r2SCAN-D4/SMD//B3LYP-D4 predicts that the Ge–H bond-breaking reaction of GeH(SiH3)(OH)–H, a cluster model for SiGe, with HF2⁻(aq) (3 further explicit waters, etchant at 1 mol/L, associative path) (remark: this method missed its lab check) has a Gibbs energy of the reactant complex relative to the separated reactants (25 °C) of 15.3 kJ/mol, a Gibbs energy of the first transition state relative to the separated reactants (Ge-F forms and 2 H transfers, 25 °C) of 38.7 kJ/mol, a Gibbs energy of the intermediate relative to the separated reactants (adduct, 25 °C) of 30.3 kJ/mol, a Gibbs energy of the second transition state relative to the separated reactants (Ge-H breaks and H transfer, 25 °C) of 97.5 kJ/mol and a Gibbs energy of the product complex relative to the separated reactants (25 °C) of -13.0 kJ/mol.

ωB97M-V//ωB97X-D3(BJ) gives the reaction Hf(O)H2(g) + e⁻ → Hf(O)H⁻(g) + H(g) (remark: not checked against measurements) a thermochemical threshold energy at 0 K of 1.58 eV.

r²SCAN predicts that the (N_C–O_i) defect complex in 4H-SiC (P6_3mc) (4H polytype, charge +1, Cs symmetry, local vibrational mode: the highest of 2, an asymmetric C-O-Si stretch) has an isotope shift of the harmonic wavenumber (¹⁸O in place of ¹⁶O at the defect's O) of -47.7 cm-1 and an isotope shift of the harmonic wavenumber (¹³C in place of ¹²C at a C 1.42 Å from the defect's O) of -10.6 cm-1.

r²SCAN predicts that a Zn atom (neighbours O at 1.95, 1.95 and 2.05 Å; nearest metal Ga at 2.64 Å; 4.6 Å from the defect) at an O vacancy holding one H (charge 0; as H on metal; the missing O was bonded to 2 Ga and 2 Zn; nearest metals Zn at 1.9 Å, Zn at 2.0 Å, Ga at 2.4 Å, Ga at 2.4 Å and Zn at 3.1 Å) in gallium zinc oxide (amorphous, 1 Ga per 1 Zn) (remark: a learned potential made the glass; this form is never the stable one in HSE06) has a net s spin on the atom (in its PAW sphere) of 0.042 electrons, a net p spin on the atom (in its PAW sphere) of 0.042 electrons and a net d spin on the atom (in its PAW sphere) of 0.011 electrons.

PBEsol gives Mo-substituted orthorhombic Pca2_1 Hf0.5Zr0.5O2 (Mo on 12.5% of cation sites) compensated by vacancies on 6.25% of cation sites (stress-free, one quasi-random Zr14Hf12Mo4O64 cell) a mean static permittivity (at fixed strain) of 29.0, a static permittivity along the long axis a (at fixed strain) of 25.0, a static permittivity along b (at fixed strain) of 29.1 and a static permittivity along the polar axis c (at fixed strain) of 33.0.

a collision-limit estimate on ωB97M-V//PBE0-D3(BJ) gives the gas-phase reaction BiH2Cl → BiH2 + Cl (remark: not checked against measurements) a log10 of an upper bound on the high-pressure rate constant in s⁻¹ (200 °C) of -16.6, a log10 of an upper bound on the high-pressure rate constant in s⁻¹ (300 °C) of -10.9 and a log10 of an upper bound on the high-pressure rate constant in s⁻¹ (400 °C) of -6.9.

r2SCAN+rVV10 gives the ligand transfer F* + HCl → Cl* + HF, which hands Cl to a top Al atom (originally bonded to 4 F and 2 O) on a-AlOF (1.39 nm² cell) (remark: not checked against measurements; one site of one small amorphous model; the starting site has a lower form) an adsorption energy before reaction (negative if bound) of -0.70 eV, a reaction energy (from the separated reactants to the separated products) of 0.33 eV, a reaction energy (from the separated reactants to the adsorbed products, before desorption) of -0.31 eV and a desorption energy of the gaseous product of 0.64 eV.

r2SCAN molecular dynamics gives the recoil ejection of O from the surface of clean (-111) surface of monoclinic HfO2 (kick along the outward normal to the O atom, which has 3 O-Hf bonds to the surface and lies 0.46 Å below the highest atom, 1.31 nm² cell at 0 K) (remark: not checked against measurements) a threshold recoil energy of 10.4 eV and a ratio of the threshold recoil energy to the frozen-atom removal energy of 1.07.

HSE06 on r2SCAN geometries gives a Ga atom (bonded to 5 O; 3.99 Å from the defect) at an O vacancy holding two H (charge 0; as two H on metals; the missing O was bonded to 1 In and 2 Ga; nearest metals Ga at 2.0 Å, Ga at 2.0 Å, In at 2.4 Å, Zn at 2.9 Å and Zn at 3.0 Å) in a-InGaZnO4 (remark: such values missed their lab check; a learned potential made the glass; the sign means little, as η is near 1) a quadrupole coupling C_Q of ⁷¹Ga of 17.3 MHz.

DD-PBE0 on HSE06 geometries predicts that C on O's site in alpha-quartz SiO2 (P3221) (charge -1, spin 1/2, about C1 symmetry, nucleus: O with 2 Si at 1.60 to 1.62 Å, 3.49 Å from the atom with the most spin) has an isotropic ¹⁷O hyperfine coupling a of -3.50 MHz, an axial ¹⁷O hyperfine coupling b (A∥ = a + 2b) of -0.73 MHz, a quadrupole coupling eQVzz/h of ¹⁷O of -5.66 MHz and a net spin on the atom (in its Voronoi cell) of 0.010 electrons.

binary-encounter-Bethe (BEB) theory on Hartree-Fock orbitals with an ωB97M-V threshold predicts that gaseous ScCl2Br (name: bromodichloroscandium) (remark: not checked against measurements; Hartree-Fock's electronic state may differ from DFT's) has a peak total electron-impact ionization cross section of 13.0 Å² and an electron energy at the peak of the ionization cross section of 68 eV.

harmonic transition-state theory on optB88-vdW//rev-vdW-DF2 predicts that the reaction RuO4* → RuO3* + O* on Al-terminated RuAl(100) precovered with 22.3 Ru per nm² (1.07 nm² cell) (remark: the same calculation in rev-vdW-DF2 missed its lab check on clean surfaces' barriers; the program warned about an electronic state; it may split as it lands; the surface itself rearranges; the layer rearranges into a lower form than its reference; the layer is metastable; may be too fast, as any rise to the separated fragments isn't counted) has a log10 of the forward rate constant in s⁻¹ (200 °C) of 3.2, a log10 of the forward rate constant in s⁻¹ (300 °C) of 5.0 and a log10 of the forward rate constant in s⁻¹ (400 °C) of 6.3.